First-principles data

We ran r2SCAN+rVV10 with HSE06 band edges on chromium in an interstitial position in AlSb (remark: a lower state may be missing; the guest may have taken a host atom's site; such peaks were too low in GaN) and found that its emission peak if radiative (hole capture at charge -1) is 1.12 eV. When hydrogen in an interstitial position in MgAl2O4 spinel is calculated with r2SCAN with HSE06 band edges (remark: a lower state may be missing; such peaks were too low in GaN), the emission peak if radiative (hole capture at charge -1) is 3.21 eV. We ran r2SCAN with HSE06 band edges on interstitial P in zinc-blende CdS (F-43m) (remark: a lower state may be missing; a charge may not be stable; such peaks were too low in GaN) and found that its emission peak if radiative (electron capture at charge +2) is 0.49 eV. We ran r2SCAN with HSE06 band edges on zinc in an interstitial position in tetragonal PbTiO3 (P4mm) (remark: a lower state may be missing; such peaks were too low in GaN) and found that its emission peak if radiative (hole capture at charge +1) is 1.74 eV. When tin substituting for selenium in monoclinic As2Se3 (P2_1/c) (on the 4e site with 2 As neighbours at a mean 2.41 Å) is calculated with r2SCAN+rVV10 with HSE06 band edges (remark: a charge may not be stable; such peaks were too low in GaN), the emission peak if radiative (electron capture at charge +1) is 1.07 eV. We ran r2SCAN+rVV10 with HSE06 band edges on interstitial Ru in h-BN (P63/mmc) (remark: a lower state may be missing; such peaks were too low in GaN) and found that its emission peak if radiative (electron capture at charge +1) is 2.09 eV. When tungsten in an interstitial position in AlAs is calculated with r2SCAN with HSE06 band edges (remark: a lower state may be missing; such peaks were too low in GaN), the emission peak if radiative (hole capture at charge 0) is 0.94 eV. When titanium in an interstitial position in α-GeTe is calculated with r2SCAN+rVV10 with HSE06 band edges (remark: a lower state may be missing; such peaks were too low in GaN; this method missed its lab check on levels), the emission peak if radiative (hole capture at charge +1) is 0.38 eV. When fluorine substituting for oxygen in ZrO2 (Pca2_1) (on the 4a site with 3 Zr + 1 O neighbours at a mean 2.23 Å) is calculated with r2SCAN with HSE06 band edges + a polaron self-interaction correction (remark: such peaks were too low in GaN; this method missed its lab check on levels), the emission peak if radiative (hole capture at charge 0) is 4.13 eV. When antimony substituting for aluminum in corundum (Al2O3) is calculated with r2SCAN with HSE06 band edges (remark: such peaks were too low in GaN), the emission peak if radiative (hole capture at charge 0) is 2.85 eV. We ran r2SCAN+rVV10 with HSE06 band edges on carbon substituting for molybdenum in molybdenite (MoS2) (P6_3/mmc) (remark: such peaks were too low in GaN) and found that its emission peak if radiative (electron capture at charge 0) is 0.82 eV. We ran r2SCAN with HSE06 band edges on nitrogen in an interstitial position in rhombohedral YOF (remark: a lower state may be missing; the guest may have taken a host atom's site; such peaks were too low in GaN) and found that its emission peak if radiative (hole capture at charge -3) is 2.41 eV. We ran r2SCAN with HSE06 band edges + a polaron self-interaction correction on gallium substituting for silicon in Si2CN4 (Aea2) (remark: such peaks were too low in GaN; this method missed its lab check on levels) and found that its emission peak if radiative (electron capture at charge 0) is 3.67 eV. We ran r2SCAN with HSE06 band edges on selenium substituting for oxygen in quartz (SiO2) (P3_221) (remark: such peaks were too low in GaN) and found that its emission peak if radiative (electron capture at charge +1) is 4.62 eV. We ran r2SCAN with HSE06 band edges on tungsten in an interstitial position in beta-Ga2O3 (C2/m) (remark: a lower state may be missing; an unsure finite-size correction; such peaks were too low in GaN) and found that its emission peak if radiative (hole capture at charge +4) is 1.24 eV. We ran r2SCAN with HSE06 band edges on boron substituting for oxygen in C-type Dy2O3 (remark: an unsure finite-size correction; a charge may not be stable; such peaks were too low in GaN) and found that its emission peak if radiative (electron capture at charge +4) is 1.40 eV. When cerium substituting for silicon in β-Si3N4 is calculated with r2SCAN with HSE06 band edges (remark: such peaks were too low in GaN; not checked against measurements), the emission peak if radiative (hole capture at charge -1) is 2.74 eV. We ran r2SCAN+rVV10 with HSE06 band edges on tungsten substituting for zinc in ZnTe (remark: such peaks were too low in GaN) and found that its emission peak if radiative (electron capture at charge +2) is 1.46 eV. When phosphorus substituting for aluminum in AlN is calculated with r2SCAN with HSE06 band edges (remark: such peaks were too low in GaN), the emission peak if radiative (hole capture at charge -2) is 3.82 eV. We ran r2SCAN with HSE06 band edges on phosphorus substituting for aluminum in YAl3N4 (Cm) (an ordered alloy, on the 2a site with 4 N neighbours at a mean 1.96 Å) (remark: a charge may not be stable; such peaks were too low in GaN) and found that its emission peak if radiative (hole capture at charge -3) is 2.16 eV. When H on O's site in cubic Sc2O3 (Ia-3) is calculated with r2SCAN with HSE06 band edges (remark: such peaks were too low in GaN; this method missed its lab check on levels), the emission peak if radiative (hole capture at charge 0) is 4.17 eV. When rhodium substituting for magnesium in MgO is calculated with r2SCAN with HSE06 band edges (remark: such peaks were too low in GaN), the emission peak if radiative (hole capture at charge 0) is 2.36 eV. When silver substituting for indium in InAl7N8 (Cm) (an ordered alloy) is calculated with r2SCAN with HSE06 band edges + a polaron self-interaction correction (remark: such peaks were too low in GaN), the emission peak if radiative (electron capture at charge -1) is 1.20 eV. When interstitial Ti in α-AlF3 (R-3c) is calculated with r2SCAN with HSE06 band edges (remark: a lower state may be missing; an unsure finite-size correction; such peaks were too low in GaN), the emission peak if radiative (electron capture at charge +3) is 5.33 eV.